First-principles data

Compound & System & Method & Remark & Reaction energy for desorption [eV] \\
\hline
otherwise bare InAs(110) & reaction Al(CH3)2* → AlCH3* + CH3(g) (desorption of a radical) at a surface As atom, 1.57 nm² slab cell & HSE06-D3(BJ)//r2SCAN+rVV10 & not checked against measurements & 2.97 \\
diamond(001)-2×1 with the rest of the surface covered by H & reaction Cl* → Cl(g) (desorption of a radical) at a surface C atom, H bonded to a neighbouring C, A = 1.01 nm² per cell & r2SCAN+rVV10 & not checked against measurements & 3.92 \\
otherwise clean AlAs(001)-c(4×4)β & reaction H* → H(g) (desorption of a radical) at a surface As atom, a neighbouring As bears nothing, the dimer is the middle one of its block, 1.28 nm² cell & r2SCAN+rVV10 & not checked against measurements; includes a rearrangement of the surface; the surface rearranged as it relaxed & 1.77 \\